When interstitial potassium (Kᵢ) diffusion in germanium (diamond-cubic, 1+ charge state) is calculated with HSE06, the migration energy barrier for 3D percolation is 1.42 eV.

When the LaGe₅(103) surface (Immm) (LaGe₅-terminated, with LaGe₅ beneath) is calculated with r²SCAN, the vacuum work function is 4.0 eV.